4H-SiC (P63mc), B on Si's site next to a vacancy of Si by HSE (remark: B_Si–v_Si(0) can rearrange into a lower defect; B_Si–v_Si can rearrange into a lower defect; shallow levels aren't counted) → highest charge state in which the defect is stable 0 e
Hg2P2Se6 (C2/c), I on Se's site, site 8f at 0.21 0.11 0.16 by DD-RSH-CAM → trap level Et − Ev (1−/1+) 1.59 eV, trap depth Ec − Et (1−/1+) 0.54 eV
H2 V1 (I4/mmm), (100) surface plane, H2 V1-terminated, with H2 V1 beneath by r²SCAN → m_loc of the uppermost V sites 1.69 μB
Mg2 N2 Zn1 (I4/mmm), Li-on-Mg substitution (Li(Mg)), in equilibrium with the host's decomposition products by r²SCAN with HSE06 band edges → defect formation energy of the 0 charge state for EF at the valence band edge 2.01 eV, defect formation energy of the -1 charge state for EF at the valence band edge 2.09 eV
MnSn4Te5 (I4), (110) surface, ending in Te over Sn and, on the other side, ending in Sn over Te by r²SCAN+rVV10 → averaged surface energy E_surf 0.38 J/m², mean direction-averaged surface stress (tensile positive) -0.1 N/m
As1 B2 P1 (I-42d), (101) surface plane, terminated by half a layer of B, with As beneath, from the bulk band edges by r²SCAN → ionization potential 5.15 eV
Li1 O8 Ta3 (C2/c), F-on-O substitution (F(O)), Wyck. 8f, x/a = 0.15, y/b = 0.05, z/c = 0.06 by r²SCAN with HSE06 band edges (remark: further charges may be stable) → PL band width W(300 K) for hole capture by the 0 state 0.70 eV
K1 O12 P1 S2 Sb2 (P-1), (010) surface plane, terminated by half a layer of O, with half a layer of O and OS beneath, from the bulk band edges by HSE → ionization potential 8.44 eV
Na2Te (Fm-3m), (110) surface, ending in Na2Te over Na2Te, from the bulk band edges by r²SCAN+rVV10 → ionization potential 4.97 eV
Se2 Te1 Y2 (Immm), N-on-Te substitution (N(Te)), in the growth environment that most promotes this defect by r²SCAN+rVV10 with HSE06 band edges (remark: further charges may be stable) → energy of defect formation with the Fermi level at the gap centre 2.89 eV
Ag6 Co1 F12 (R-3), (10-11) surface plane, terminated by 2 F, with Ag beneath by r²SCAN → m_loc of the uppermost Ag sites 0.31 μB
Ge1 Ta2 (Pnma), (210) surface plane, Ge-terminated, with Ta beneath by r²SCAN → scalar surface stress ½ Tr f (positive if tensile) 3.1 N/m
BaLu2O4 (Pnma), (001) surface, ending in O over BaO, from the bulk band edges by r²SCAN → electron affinity 1.27 eV
B1 Rh6 Sn4 (P63/mmc), (10-11) surface plane, Rh2Sn-terminated, with B beneath by r²SCAN → work function φ 4.72 eV
Co1 Hf1 P1 (Pnma), (100) surface plane, P-terminated, with Co beneath by r²SCAN → E_surf 2.53 J/m²
beta-Si3N4 (P63/m), Mg-on-Si substitution next to a Ge-on-Si substitution (Mg(Si)–Ge(Si)) by PBE0 (remark: Ge_Si–Mg_Si(-4) has rearranged away from the named sites; some electrons of Ge_Si–Mg_Si(-4) may be the host's own; Ge_Si–Mg_Si(-4) may not be converged) → association energy (Ge(Si)[2−] + Mg(Si)[2−] ⇌ (Ge(Si)-Mg(Si))[4−], positive means attraction) -1.33 eV
Ag2 Br8 Ir1 Na1 (P-1) by r²SCAN+rVV10 → density of states at the Fermi level with spin-orbit coupling 0.36 per eV per atom
O6 Si2 Ti1 (C2/c), antisite Si on the Ti sublattice (Si(Ti)) by r²SCAN with HSE06 band edges → no. of unpaired electrons for defect charge +1 1, no. of unpaired electrons for defect charge 0 0.00
chalcopyrite ZnGeAs2 (I-42d) by r²SCAN → E_above_hull 0.0 meV/atom, E_coh 3.00 eV/atom, crystal density 5.30 g/cm^3 [experiment: density = 5.32 g/cm³ (chalcopyrite)]
Cu2 Hg1 S1 Se3 Sn1 (Cm), N-on-S substitution (N(S)), in the growth environment that most promotes this defect by r²SCAN with HSE06 band edges → energy of defect formation with the Fermi level at the gap centre 3.07 eV
YV2Al20 (Fd-3m), (111) surface, ending in Y over 3 Al by r²SCAN → work function φ 3.93 eV
Mg3CdSe4 (P-43m), (100) surface, ending in half a plane of Mg over 2 Se by r²SCAN+rVV10 → E_surf 0.92 J/m²
Hf1 O4 Zr1 (Pc), H at an interstitial site next to a Ti-on-Hf substitution (H(i)–Ti(Hf)), ordered alloy structure by r²SCAN → trap level Et − Ev (1+/2+) -0.11 eV, trap level Et − Ev (0/1+) 2.96 eV, trap level Et − Ev (2−/0) 3.44 eV, trap level Et − Ev (3−/2−) 4.29 eV
O7 Sn2 Sr3 (I4/mmm), (100) surface plane, O7 Sn2 Sr3-terminated, with O7 Sn2 Sr3 beneath by r²SCAN → E_surf 1.11 J/m²